DFT results

| Compound | Symmetry | Case | Theory | Remark | Result |
|---|---|---|---|---|---|
| the reaction CCHCH2CHCCH2CH2CO* + O* → CCHCH2CHCCHCH2CO* + OH* on Ir(111) | - | - | RPBE//rev-vdW-DF2 | not checked against measurements | reaction energy for separately adsorbed reactants and products 0.24 eV |
| an isolated pair of neutral K and Zn atoms | - | lowest electronic state found, head-on collision, by centre-of-mass energy | scalar-relativistic MP2 | not checked against measurements | r_min at 1000 eV 0.514 Å; r_min at 3000 eV 0.3428 Å |
| Hf0.5Zr0.5O2 with the monoclinic P21/c structure, Sb acceptors on 6.25% of the cation sublattice, O-site vacancies (1.56%) providing charge compensation | - | fully relaxed Hf15Zr15Sb2O63 supercell, one special quasi-random structure | r²SCAN | - | orientationally averaged static dielectric constant, clamped cell 19.9; minimum principal value of the static relative permittivity tensor at fixed strain 17.0; second-largest principal static permittivity at constant strain 20.8; maximum principal static dielectric constant, strain-clamped 22.0 |
| an isolated pair of neutral N and As atoms | - | lowest electronic state found, head-on collision, by centre-of-mass energy | scalar-relativistic r2SCAN | not checked against measurements | r_min at 1000 eV 0.3884 Å; r_min at 3000 eV 0.2432 Å |
| methyl-functionalized amorphous SiO2 (model of SiOCH) with 2.8 Si-CH3/nm² and 1.4 OH/nm² | - | reaction O-H* + BuCHCH2 → O-(BuCHCH2·H)* (BuCHCH2 = 1-hexene), 1.45 nm² supercell | r2SCAN+rVV10 | not checked against measurements; one patch of a glass that a learned potential made; the slab may have a lower form | ΔE_rxn (separated reactants → adsorbed products) -1.15 eV |
| amidinate ligand loss from adsorbed Al(iPr-amd)(CH3)2 to give Al(CH3)2* and iPr-amd* on the mixed Al–Co termination of CoAl(110) | - | iPr-amd: N,N'-diisopropylacetamidinate | r2SCAN+rVV10//rev-vdW-DF2 | this method puts whole depositions too far uphill; the slab's lower magnetic state isn't used | reaction energy for separately adsorbed reactants and products -0.28 eV |
| amorphous In-Ga oxide (In:Ga = 2:1) | - | O atom (bonded to 2 In and 1 Ga; 3.44 Å from the defect) at an O vacancy (charge 0; the missing O was bonded to 1 In and 2 Ga; nearest metals In at 1.7 Å, Ga at 1.8 Å, Ga at 2.5 Å, Ga at 3.3 Å and In at 3.4 Å) | r²SCAN | such values missed their lab check; a learned potential made the glass; includes a lasting rearrangement of the glass | C_Q(¹⁷O) 4.54 MHz; η (EFG) 0.34 |
| one Fe atom on free-standing monolayer 1T-TiS2 with one S vacancy in the upper face | - | where it lands from above | r2SCAN+rVV10 | - | Bader charge of Fe 0.60 e; Hirshfeld magnetic moment of Fe 2.77 Bohr magnetons; net spin moment 0.03 Bohr magnetons; r_min(Fe–S) 2.18 Å; r_min(Fe–Ti) 2.58 Å |
| Ru | Fm-3m | Pt on Ru's site at the intrinsic stacking fault on (111) | RPBE on rescaled r2SCAN geometries (VASP) | not checked against measurements | segregation energy at the site closest to the fault plane (negative = bound) 0.413 eV; minimum segregation energy among sites near the fault, negative if attractive -0.027 eV |
| gas-phase dissociation MgCl(NHtBu) → MgCl + NHtBu | - | - | PBE0-D3(BJ)//ωB97X-D3(BJ) | not checked against measurements | bond dissociation energy at 0 K 3.09 eV |
| 4H-SiC/SiO2 heterostructure formed on the polar faces (model no. 2) | - | mean line of the regular C atoms inside the 4H-SiC in a stack | HSE06 ΔSCF | one small model of the interface | binding energy of the carbon 1s core level from the top of the 4H-SiC valence band, calibrated using one experimental line 281.50 eV |
| gas-phase dissociative electron attachment e⁻ + LaCl2(NMe2) → LaCl(NMe2)⁻ + Cl | - | - | CCSD(T)//ωB97X-D3(BJ) | not checked against measurements | thermodynamic threshold (T = 0 K) 4.26 eV |
| antipolar orthorhombic (Pbca) Hf0.5Zr0.5O2 with Ti on 6.25% of the cation sites | - | clamped to the polar phase's (001) plane at -1% biaxial strain, in its own lowest orientation, one quasi-random Hf15Zr15Ti2O64 cell | PBEsol | not checked against measurements | smallest of the three pseudocubic lattice parameters 4.964 Å; second-longest pseudocubic lattice parameter 5.064 Å; length of the longest pseudocubic cell edge 5.181 Å |
| ligand substitution reaction [Fe(NH3)2(H2O)4]³⁺ + NH3 → [Fe(NH3)3(H2O)3]³⁺ + H2O in water | - | - | r2SCAN-D4/SMD//B3LYP-D4 with no outer waters | the same calculation in ωB97M-V/SMD missed its lab check; the method's mean absolute error on like measurements is 8.8 log units | log10 of the stability constant at 25 °C 6.0 |
| gas-phase dissociative ionization e⁻ + Ti(OMe) → Ti⁺ + OCH3 + 2 e⁻ | - | - | CCSD(T)//ωB97X-D3(BJ) | not checked against measurements; a ground state's spin is unsure | thermodynamic threshold (T = 0 K) 10.97 eV |
| H-terminated Si0.25Ge0.75(001)-(2×1), pseudomorphically strained to Si (−3.0%) | - | reaction H* + H* → H2(g) (recombinative desorption) at the two atoms of one dimer (Si-H and Si-H), 2.36 nm² surface cell | HSE06-D3(BJ)//r2SCAN+rVV10 with a ωB97M-V cluster correction | r2SCAN+rVV10 missed its lab check on barriers; one random arrangement of the alloy | E_a 2.87 eV; reverse activation energy from the adsorbed products 0.69 eV |
| gas-phase reaction SeEt2 + H2O → SeEt(OH) + C2H6 | - | - | transition-state theory on ωB97M(2)//PBE0-D3(BJ) | not checked against measurements; the barrier from the reactants' complex may be much higher | log10(k′/s⁻¹), with k′ the pseudo-first-order rate constant at 100 Pa co-reactant and 200 °C -37.0; log10(k′/s⁻¹), with k′ the pseudo-first-order rate constant at 100 Pa co-reactant and 300 °C -29.9; log10(k′/s⁻¹), with k′ the pseudo-first-order rate constant at 100 Pa co-reactant and 400 °C -25.0 |
| CF3_ads on cobalt (0001) | - | - | optB88-vdW//rev-vdW-DF2 | the same calculation in rev-vdW-DF2 missed its lab check | ΔE_f (vs. HF(g), CH4(g), H2(g)) 2.28 eV |
| amorphous oxide with a metal composition of In:Ga:Zn = 3:2:1 | - | O atom (bonded to 4 In; 3.25 Å from the defect) at an O vacancy holding one H (charge -1; as H on metal; the missing O was bonded to 2 In, 1 Ga and 1 Zn; nearest metals Ga at 2.1 Å, In at 2.1 Å, Zn at 2.4 Å, In at 2.5 Å and In at 3.6 Å) | HSE06 on r2SCAN geometries | such values missed their lab check; a learned potential made the glass; metals trap two of the electrons, and in HSE06 such forms are almost never as stable as charge +1; includes a lasting rearrangement of the glass | C_Q(¹⁷O) 2.44 MHz |
| amorphous oxide with a metal composition of In:Ga:Zn = 3:1:2 | - | In atom (bonded to 5 O at 2.01 to 2.27 Å), quenched sample no. 5, free of defects | r2SCAN with semicore states | such values missed their lab check, which had only other elements; a learned potential made the glass | quadrupole coupling constant C_Q of ¹¹⁵In -274 MHz |
| amorphous gallium zinc oxide with an atomic Ga:Zn ratio of 1:5 | - | Ga atom (with a share of the trapped electrons; neighbours O at 1.93, 1.99, 2.01 and 2.08 Å; nearest metal Zn at 2.39 Å; 2.26 Å from the defect) at an O vacancy holding one H (charge -1; as H on metal; the missing O was bonded to 1 Ga and 3 Zn; nearest metals Zn at 1.4 Å, Zn at 1.9 Å, Zn at 2.0 Å, Ga at 2.3 Å and Zn at 3.3 Å) | HSE06 ΔSCF on r2SCAN geometries | not checked against measurements; a learned potential made the glass; it may ionize in a larger cell; metals trap two of the electrons, and in HSE06 such forms are almost never as stable as charge +1; without the cell's charged background, about 0.2 eV higher per unit of positive charge | ΔBE(Ga 2p) relative to the Ga mean in the defect-free film -0.94 eV |
| W in place of one Al atom in the top plane of the Al(111) surface | - | - | r2SCAN+rVV10 on rescaled rev-vdW-DF2 geometries | the same calculation in rev-vdW-DF2 missed its lab check on pure metals | E_f(W_Al) with respect to solid W and Al 0.43 eV; impurity segregation energy, E(this site) − E(same site type 4.7 Å deep) 0.89 eV |
| isolated neutral Ru–Ba diatomic system | - | b = 0 trajectory on the lowest electronic state found, as a function of relative translational energy | scalar-relativistic Hartree-Fock | not checked against measurements | r_min at 3 eV 2.046 Å; r_min at 10 eV 1.738 Å; r_min at 30 eV 1.490 Å; r_min at 100 eV 1.223 Å; r_min at 300 eV 0.983 Å; r_min at 1000 eV 0.721 Å |
| AbA/CaC/AbA-stacked 3-layer H-MoTe2 | - | bottom-up stacking notation, uppercase anions, clamped-ion calculation with symmetric dual-gate doping and 300 K carriers, vacuum potentials extrapolated to the plane halfway between the outermost atoms and taken as top minus bottom | r2SCAN+rVV10 | this method missed its lab check | potential jump when doped with 3×10¹³ e⁻/cm² 0.0 mV |
| slab model of the monoclinic ZrO2 (-101) surface (P21/c, free-standing, 8 cation layers) | - | after replacement of 1 O with 1 NH per 35 Å² on each of the two surfaces | one-shot HSE06 on r2SCAN+rVV10 orbitals and geometries | this method missed its lab check; sensitive to the arrangement of H; the k-mesh can miss a band edge | ionisation potential from the bulk valence band maximum averaged over the two faces 7.06 eV |
| cubic Cu | Fm-3m, no. 225 | pair of substitutional Ti and Cl atoms on the Cu sublattice, supercell of 108 sites, pair distance 2.35 Å, ideal sites 2.53 Å apart, 4 shared host neighbours | r²SCAN | - | relaxation volume change ΔV_rel on pairing 0.2 Å3; maximum displacement d_max of the host atoms 0.17 Å; Bader charge on Ti 1.40 e; shortest titanium-copper distance 2.54 Å; offset Δr(Ti) from the lattice site 0.04 Å; Bader charge on Cl -0.65 e |
| VSi2 | P6222 | interstitial V | r²SCAN | not checked against measurements; a lower path may exist | activation volume of migration in the basal plane 0.3 Å3; harmonic TST attempt frequency (Vineyard) for basal-plane hops 14 THz; absolute value of the imaginary vibrational frequency at the transition state for diffusion within the basal plane 5.7 THz |
| monoclinic ZrO2 (P21/c) alloyed with Sn at 6.25% of the metal sites | - | fully relaxed Zr30Sn2O64 supercell, one special quasi-random structure | r2SCAN+rVV10 | not checked against measurements | Hill bulk modulus, B_H 164 GPa; shear modulus (Voigt–Reuss–Hill average) 88 GPa |
| the gas-phase dissociation Mo(NtBu)2Me → Mo(NtBu)2 + CH3 | - | - | PBE0-D3(BJ)//ωB97X-D3(BJ) | not checked against measurements; a ground state's spin is unsure | bond dissociation energy at 0 K 2.90 eV |
| tetragonal (P42/nmc) Hf0.5Zr0.5O2 with Si on 3.12% of the cation sites | - | stress-free, one quasi-random Zr16Hf15SiO64 cell | LDA | the same calculation in r2SCAN+rVV10 missed its lab check | E − E_Pca2_1 -4.3 meV per formula unit |
| BCl3 on H-terminated Si(111), all top-layer Si dangling bonds capped by H | - | non-dissociative adsorption, θ = 0.87 nm⁻² | r2SCAN+rVV10 | not checked against measurements | adsorption energy E_ads (negative = exothermic) -0.24 eV |
| gallium nitride GaN | - | substitutional Si on the N site (SiN), charge -1, C3v symmetry, local vibrational mode: the highest of 2, 2-fold degenerate, in a phonon gap | r²SCAN | its lab check passed, but had no case like this | Δω_harm (²⁸Si→³⁰Si at defect Si) -11.8 cm⁻¹ |